First-principles data

With HSE06@PBE, we obtain for the (11-20) surface of Al2PSb (P3m1) (6.1 Å film) an electron affinity of 4.34 eV.
Calculations on a neutral S vacancy (next to 3 Hf) in HfZrS4 (P-3m1) (under +1.5% of biaxial strain in the (0001) plane, 24-atom cell, from the pure elements) with PBE+D3(BJ) yield a defect formation energy of 4.38 eV.
With PBEsol, we obtain for Pb3GeSn2 (P3m1) a volume of 35.9 Å³/atom.
With WC, we obtain for a (100) slab of NbMo (thickness ≈ 8 Å) a work function of 3.35 eV.